Calculated properties

r2SCAN meta-GGA run on antiperovskite Ni3InN finished: enthalpy of formation = -0.14 eV/atom